Sn2Pd5La (I4/mmm, no. 139) by DFT-LDA => average volume per atom 17.5 Å3/atom
Al2Ag2La (I4/mmm, no. 139), +1.5% biaxial strain in the (110) plane by DFT (PBEsol) => min. optical phonon freq. at Γ (imag. as negative) 56.78 cm-1
RhAlMo2 (I4/mmm, no. 139) by r2SCAN+rVV10 => E_form -0.33 eV atom⁻¹
B2Al2PSb2As (C2, no. 5) by HSE06 hybrid DFT => average volume per atom 19.8 Å3/atom
BiGaCd2O6 (R3, no. 146) by HSE06 hybrid DFT (remark: without LO-TO splitting) => highest-frequency Γ mode without LO–TO splitting 666 cm-1
PdCuSr2Cl8 (Fmmm, no. 69) by HSEsol (remark: not the ground state) => modulus of rigidity (Hill average) 14.57 GPa, Young's modulus E in the Hill approximation 39.03 GPa, highest Gamma-point phonon wavenumber of the calculated cell 329.4 cm-1, maximum local spin moment 0.636 Bohr magnetons, SrCuCl4–SrPdCl4 mixing energy (I4/mcm endmembers as reference) -0.189 meV/atom, Poisson's ratio (Voigt–Reuss–Hill average) 0.340
PdYP (P63/mmc, no. 194) by vdW-DF3-opt2 => modulus of rigidity (Hill average) 49.47 GPa, Young's modulus E in the Hill approximation 130.6 GPa, elastic constant C11 225.0 GPa, elastic constant C12 119.3 GPa, elastic constant C13 76.65 GPa, elastic constant C33 142.7 GPa
SnHf2 (I4/mmm, no. 139) by DFT (PBEsol) => lattice constant a 3.638 angstrom, c-axis length 9.592 angstrom, theoretical density 12.45 g/cm3, mean nearest-neighbour (NN) spacing 3.017 angstrom
Sc2C (I41/amd) by DFT (PBEsol) => average volume per atom 16.8 Å3/atom
Al5Pt4Rh (P4/mmm, no. 123), on the lattice of RhNi4Al5 by vdW-DF3-opt2 => density of states within about 0.2 eV of the Fermi energy 0.370 states/eV per atom
Bi2Au3K2Cs (R-3m, no. 166), on the lattice of CsRb2Au3Bi2 by r2SCAN meta-GGA => mean nearest-neighbour (NN) spacing 3.114 angstrom, mean distance between the potassium site and the 14 closest atoms 3.865 angstrom
AuLaSi2 (R-3m, no. 166) by PET-OMAD-S (machine-learned potential) (remark: doubtful: it relaxed to a cell whose proportions differ from the given one's by over 8%) => elastic constant C44 33.70 GPa, Poisson's ratio (Voigt–Reuss–Hill average) 0.354, polycrystalline P-wave velocity 3.718 km/s, polycrystalline shear wave velocity 1.767 km/s, θD from elastic constants 217.2 K
Mg2SeBr2 (P-3m1, no. 164) by PET-OMAD-S+D3(BJ) (machine-learned potential) (remark: without LO-TO splitting) => highest-frequency Γ mode without LO–TO splitting 335 cm-1
Zn5AuCu2 (I4/mmm) by HSE12s => calculated band gap Eg 0.00 eV
Al4NP2Sb (P-4m2, no. 115) by HSE06 hybrid DFT => E_form -0.51 eV atom⁻¹
Cu2Pd (P-3m1, no. 164) by DFT-LDA => min. optical phonon freq. at Γ (imag. as negative) 89.96 cm-1